Computed values

Q: What does RPBE give for Cl substituting for Sc at the coincidence interface of Al3Sc(111) with O-terminated α-quartz SiO2(0001) (one solute atom per 0.87 nm², matched at 3:4 surface cells, rotated by 30°, SiO2 strained by 1.7% and 1.7%) (remark: not checked against measurements; an idealized interface, with no sites tried inside the SiO2; the partner has distorted; a lower structure may exist; the solute relaxes over 1 Å off that site)?
A: The solute segregation energy to the energetically preferred site from a substitutional site in bulk Al<sub>3</sub>Sc (negative if bound) is -3.44 eV.